First-principles data

| formula | system | method | remark | result |
|---|---|---|---|---|
| reaction TaNBr* → TaN* + Br* on N-terminated ε-TaN(10-11) | - | RPBE//rev-vdW-DF2 | this method puts whole depositions too far uphill | surface reaction energy ΔE, each adsorbate in its own cell 0.23 eV |
| bare Mo(110) | reaction tBuCOOH → C5H9O* + O* + H* (in which further bonds part too; tBuCOOH = pivalic acid), 1.12 nm² cell | RPBE//r2SCAN+rVV10 | not checked against measurements; other bonds change too | final-state energy with products adsorbed, relative to reactants at infinite separation -2.48 eV |
| amorphous SiO₂ with 4.1 OH/nm² | reaction O-[C3H9Si]* + HfCp2Me2 → O-Hf(C5H5)2Me* + [C3H9Si]Me (HfCp2Me2 = bis(cyclopentadienyl)dimethylhafnium) at a full inhibitor layer of (dimethylamino)trimethylsilane (bound by SiMe3(NMe2) + H* → SiC3H9* + C2H7N; 2.8 per nm²), less one molecule per cell,, in-plane cell area 1.45 nm² | HSE06-D3(BJ)//r2SCAN+rVV10 | not checked against measurements; one patch of a glass that a learned potential made; the separated products may be too high; the slab has a lower form | net reaction energy with reactants and products at infinite separation -0.71 eV |
| cleavage of chlorine from surface-bound SiCl₂N(CH₃)₂, with SiClN(CH₃)₂ and Cl both staying adsorbed, on C54-TiSi₂(111) terminated by silicon | - | rev-vdW-DF2 | not checked against measurements | surface reaction energy ΔE, each adsorbate in its own cell 0.37 eV |
| reaction HCl* → Cl* + H* on Si-terminated tetragonal MoSi2(112) precovered with 8.1 Cl per nm² | slab cell with a surface area of 1.24 nm² | r2SCAN+rVV10//rev-vdW-DF2 | not checked against measurements; the surface itself rearranges; the layer rearranges into a lower form than its reference; the layer has a lower arrangement that the search missed; may include a further rebuilding of the surface | surface reaction energy ΔE, each adsorbate in its own cell -0.42 eV |
| the reaction CH3C(O)2CHC(CH3)O* → acac* + O* on Rh(111) | acac: acetylacetonate | rev-vdW-DF2 | not checked against measurements | surface reaction energy ΔE, each adsorbate in its own cell -0.90 eV |
| Ru (0001), bare | reaction Ru(EtCp)(NC4H4) → Ru(EtCp)* + NC4H4* (Ru(EtCp)(NC4H4) = (ethylcyclopentadienyl)(pyrrolyl)ruthenium) at a full inhibitor layer of acetylacetone (enol) (bound by Hacac → C5H7O2* + ½ H2; 2.5 per nm²), in-plane cell area 1.57 nm² | rev-vdW-DF2//r2SCAN+rVV10 | not checked against measurements; the inhibitors move aside, over an unknown barrier | final-state energy with products adsorbed, relative to reactants at infinite separation 0.99 eV |
| reaction AlH(Me-amd)* → Al(Me-amd)* + H* on Al-terminated θ-CuAl2(001) | Me-amd: N,N'-dimethylacetamidinate | RPBE//rev-vdW-DF2 | this method puts whole depositions too far uphill | surface reaction energy ΔE, each adsorbate in its own cell 0.36 eV |
| amorphous Al2O3 with 7.2 OH per nm² | reaction Si2H6 → SiH2(SiH3)* + H*, 1.11 nm² cell | r2SCAN+rVV10 | not checked against measurements; a product has no bond to the surface, and might desorb; one patch of a glass that a learned potential made; the slab has a lower form | final-state energy with products adsorbed, relative to reactants at infinite separation -0.24 eV |
| fragmentation of adsorbed W(CH₃)₆ into W(CH₃)₅ and CH₃ adspecies on Si-terminated t-WSi₂(112) | - | optB88-vdW//rev-vdW-DF2 | this method puts whole depositions too far uphill | surface reaction energy ΔE, each adsorbate in its own cell -1.77 eV |
| the reaction Ir(cod)(Cp)* → Ir(Cp)* + cod* on Ir(111) | cod: 1,5-cyclooctadiene | RPBE//rev-vdW-DF2 | this method puts whole depositions too far uphill | surface reaction energy ΔE, each adsorbate in its own cell -1.28 eV |
| *CH₃CH₂CH₂CH₂ → *CH₃CH₂CH₂CH + *H over Co(0001) | - | RPBE//rev-vdW-DF2 | not checked against measurements | surface reaction energy ΔE, each adsorbate in its own cell -0.12 eV |
| the reaction SiH3F* → SiH3* + F* on Ni-terminated δ-Ni2Si(100) (axes b < a < c) | - | RPBE//rev-vdW-DF2 | not checked against measurements | surface reaction energy ΔE, each adsorbate in its own cell 0.29 eV |
| amorphous Si3N4 with 4.3 NH2 and 4.3 NH per nm² | reaction N-H* + HfCpCl3 → N-Hf(C5H5)Cl2* + HCl (HfCpCl3 = trichloro(cyclopentadienyl)hafnium) at a full inhibitor layer of acetylacetone (enol) (bound by Hacac + NH2* → C5H7O2* + NH3; 3.4 per nm²), less one molecule per cell,, 1.16 nm² cell | ωB97M-V//r2SCAN+rVV10 | not checked against measurements; its edge-sharing tetrahedra may be unusually reactive; one patch of a glass that a learned potential made; the separated products may be too high; the slab has a lower form | net reaction energy with reactants and products at infinite separation 1.05 eV |
| the reaction Al(C2H5)2(Cp)* → Al(C2H5)(Cp)* + C2H5* on Al/Sc-terminated Al3Sc(111) | - | RPBE//rev-vdW-DF2 | this method puts whole depositions too far uphill | surface reaction energy ΔE, each adsorbate in its own cell -0.43 eV |
| amorphous HfO₂ with 6.7 OH/nm² | reaction Hf(NEtMe)4 → HfC12H32N4(H)* (in which the surface's O-H bond parts, with what it took from the surface in brackets; Hf(NEtMe)4 = tetrakis(ethylmethylamido)hafnium) at a full inhibitor layer of bis(dimethylamino)dimethylsilane (bound by SiMe2(NMe2)2 + H* → SiC4H12N* + C2H7N; 1.7 per nm²), in-plane cell area 1.19 nm² | rev-vdW-DF2//r2SCAN+rVV10 | not checked against measurements; a product has no bond to the surface, and might desorb; one patch of a glass that a learned potential made | final-state energy with products adsorbed, relative to reactants at infinite separation -0.47 eV |
| WF* dissociation to W* and F* on the W(110) surface | - | rev-vdW-DF2 | this method puts whole depositions too far uphill | surface reaction energy ΔE, each adsorbate in its own cell 0.62 eV |
| Cu (111), bare | reaction BuNH2 → C4H10N* + H* (by C-H scission; BuNH2 = butylamine), in-plane cell area 0.88 nm² | RPBE//r2SCAN+rVV10 | not checked against measurements; the product is barely a minimum | final-state energy with products adsorbed, relative to reactants at infinite separation 1.29 eV |
| otherwise H-covered Si(001)-2×1 | reaction Cl* + H* → HCl(g) (recombinative desorption) with one atom from each of two neighbouring top atoms that aren't dimerised (GeH-Cl and GeH-H), 2.36 nm² cell | ωB97M-V//r2SCAN+rVV10 with a CCSD(T) cluster correction | not checked against measurements; the surface rearranged as it relaxed | overall reaction energy, products separated 0.40 eV; ΔE(ads. products), pre-desorption reaction energy 0.25 eV; desorption energy of the gaseous product 0.15 eV |
| Mo(NH₂)Br* → Mo(NH₂)* + Br* on the Mo/N-terminated β-Mo₂N(001) surface | - | rev-vdW-DF2 | this method puts whole depositions too far uphill; the program warned about an electronic state | surface reaction energy ΔE, each adsorbate in its own cell 0.44 eV |